First-principles data

Formula, System, Theory, Remark, Result
p(2×2) buckled-dimer model of the bare Si0.5Ge0.5(100) surface, "one impact of a neutral 50 eV Ar atom, incident at 75° from the normal, on a line that passes 1.37 Å from Ge 1.4 Å below the top and 1.78 Å from Si 0.9 Å below the top, slab at 0 K, depths below the host's highest atom, negative above it", r2SCAN molecular dynamics, "one trajectory, not a mean", potential energy gained by the system at time 201.9 fs 1.90 eV; potential energy gained by the system at time 242.6 fs 1.58 eV
transition state of the gas-phase protolysis RhCp(CO)2 + CH3CH2OH → Rh(CH3CH2O)(CO)2 + CpH, singlet path, ωB97X-D3(BJ), -, abs(ν_imag) 729 cm⁻¹; overall charge on the first reactant's atoms by Hirshfeld (stockholder) partitioning 0.13 e
H-terminated Ge(111) with one H per top-layer Ge atom, "etch step (*Ge)GeI3 + I(g) → *Ge• + GeI4(g) (I• breaking the last Ge-Ge back bond), 1.25 nm² cell", RPBE//r2SCAN+rVV10, not checked against measurements; without the halogen atom's spin-orbit coupling, reactant adsorption energy before reaction (negative means binding) -0.20 eV; minimum ΔE_rxn over the sites sampled (separated reactants → separated products) -0.86 eV
Al adsorbed on free-standing single-layer SnO, -, rev-vdW-DF2, the same atoms are lower as another defect; such values missed their lab check, (0/−) thermodynamic transition level above the valence band edge 2.35 eV; (0/−) thermodynamic transition level below the conduction band edge 0.69 eV; CTL (0/-1) w.r.t. vacuum -3.23 eV